{"formula": "a-InGaZnO (In:Ga:Zn = 4:2:3)", "case": "metal with a share of the trapped electrons at an O vacancy (charge 0)", "xc": "LAK on r2SCAN geometries", "remark": "such values missed their lab check; a learned potential made the glass; some sites may ionize in a larger cell", "gallium-71 quadrupolar coupling magnitude C_Q averaged across 9 sites where the atom is gallium [MHz]": 16.6, "smallest magnitude of the ⁷¹Ga quadrupole coupling constant C_Q over 9 sites where the metal is Ga [MHz]": 9.4, "largest absolute ⁷¹Ga NQCC (C_Q) across 9 sites where that atom is Ga [MHz]": 26.9, "1σ spread in the absolute ⁷¹Ga quadrupole coupling constant C_Q across 9 sites where the atom is Ga [MHz]": 5.7}
{"formula": "ZrO2 (polar orthorhombic Pca2₁) doped with Bi on 6.25% of the cation sublattice and charge-balanced by vacancies on 1.56% of O sites", "case": "0 GPa, Zr30Bi2O63 quasirandom supercell, single configuration, single domain, 1-axis on the long axis, 3-axis on the polarization vector as defined from cubic fluorite", "xc": "HSE", "remark": "not checked against measurements", "elastic stiffness constant C44 [GPa]": 84, "elastic stiffness constant C55 [GPa]": 72, "elastic stiffness constant C66 [GPa]": 106}
{"formula": "Ti", "sg": "P6_3/mmc", "case": "interstitial O diffusion, near-isotropic diffusion, value for the slowest direction", "xc": "PBEsol + harmonic transition-state theory on rescaled r2SCAN geometries and vibrations", "remark": "the same calculation in r2SCAN missed its lab check on diffusivities", "log10 of the diffusion coefficient in m²/s at 100 °C": -35.8, "log10 of the diffusion coefficient in m²/s at 400 °C": -22.6, "log10 of the diffusion coefficient in m²/s at 800 °C": -16.4, "diffusion activation energy Q (from the slope of the Arrhenius plot at 400 °C) [eV]": 2.20, "log₁₀[D₀/(m² s⁻¹)] at 400 °C": -6.1}
{"formula": "mono-Br-terminated Ge(100)-(2×1) (one Br bonded to each dimer atom)", "case": "etch step (*Ge)2(*GeBr)GeBr → the surface without it + GeBr2(g) (GeBr2 leaving, with its neighbour's Br), periodic surface cell, 1.28 nm² in area", "xc": "rev-vdW-DF2//r2SCAN+rVV10", "remark": "not checked against measurements; for the first to leave a perfect terrace", "ΔE_rxn (to adsorbed products) [eV]": 1.97}
{"formula": "a parallel bilayer of PtSe2 on SnS2 in AbC BcA stacking", "case": "sites lettered from the bottom, anions in capitals, strained to a common lattice", "xc": "r2SCAN+rVV10", "remark": "not checked against measurements", "total energy relative to the AbC AbC-stacked bilayer [meV per unit cell]": -7.08, "perpendicular distance between facing atomic planes of neighbouring layers [Å]": 3.058, "potential step (top vacuum minus bottom vacuum) [mV]": 11.1, "interlayer shear mode frequency in the rigid-layer approximation [1/cm]": 17.6, "rigid-layer breathing mode frequency [1/cm]": 29.7, "electron transfer between the layers (positive when the upper layer gains electrons) [×10¹² cm⁻²]": -1.31}
{"formula": "the aqueous cleavage of the Si-F bond of Si(OSiH3)3-F (a cluster model of fluorinated SiO2) by water (helped by NH3)", "case": "3 further explicit waters, etchant at 1 mol/L, associative path", "xc": "ωB97M-V/SMD//B3LYP-D4", "remark": "this method missed its lab check; in ωB97M-V/SMD it lies below a neighboring minimum, so is no barrier from that side", "Gibbs free energy change from the isolated reactants to the second transition state (hydrogen transfer) at 25 °C [kJ mol⁻¹]": 26.5}
{"formula": "Hf0.5Zr0.5O2 (polar orthorhombic Pca2₁) doped with Ca on 3.12% of the cation sublattice and charge-balanced by vacancies on 1.56% of O sites", "case": "Zr16Hf15CaO63 SQS supercell, one configuration, matched to the polar phase's (001) plane at -2% biaxial strain, own lowest-energy orientation", "xc": "DFT-LDA", "remark": "not checked against measurements", "shortest edge length of the pseudo-cubic unit cell [Å]": 4.901, "intermediate-length cell edge in the pseudocubic setting [Å]": 5.095, "largest of the three pseudocubic cell lengths [Å]": 5.223}
{"formula": "beta-ZrF4 (100)", "case": "reaction Zr* + 4 F* + Hacac(g) → Zr vacancy + ZrF3(acac)(g) + HF(g) at a top Zr atom (originally bonded to 6 F), periodic surface cell, 1.54 nm² in area", "xc": "r2SCAN+rVV10", "remark": "this method missed its lab check on which materials etch", "total reaction energy per atom removed [eV]": 3.22}
{"formula": "EtNH2 adsorbed on bare TiN(100)", "case": "coverage 0.86 per nm², intact", "xc": "rev-vdW-DF2", "minimum N-Ti distance between adsorbate N and surface Ti [Å]": 2.29}
{"formula": "a-HfO2 with an OH site density of 6.7 sites/nm²", "case": "(cyclopentadienyl)tris(dimethylamido)hafnium adsorbed on a full inhibitor layer of 1,3-dimethylimidazol-2-ylidene (bound by IMe + H* → C5H9N2*; 0.8 per nm²), 1.19 nm² of surface per supercell", "xc": "optB88-vdW//r2SCAN+rVV10", "remark": "not checked against measurements; it binds more strongly between the inhibitors; one patch of a glass that a learned potential made", "adsorption energy for molecular (undissociated) adsorption, negative if favourable [eV]": -1.37}
{"formula": "an isolated pair of neutral Ti and Cu atoms", "case": "lowest electronic state found, relative to the separate atoms", "xc": "scalar-relativistic ωB97M-V", "remark": "not checked against measurements", "interatomic potential at 0.2 Å [eV]": 11652.7, "interatomic potential at 0.25 Å [eV]": 7078.8, "interatomic potential at 0.3 Å [eV]": 4550.8, "interatomic potential at 0.35 Å [eV]": 3089.1, "interatomic potential at 0.4 Å [eV]": 2196.1, "interatomic potential at 0.45 Å [eV]": 1586.4}
{"formula": "gaseous Sn(OMe)4⁺", "case": "doublet, cation of: tetramethoxotin", "xc": "ωB97X-D3(BJ)", "smallest tin–oxygen internuclear separation (central atom to ligand) [Å]": 1.900, "longest Sn–O distance from the central atom to a ligand [Å]": 2.190, "θ_min(O–Sn–O) [deg]": 95, "largest O–Sn–O bond angle [deg]": 120}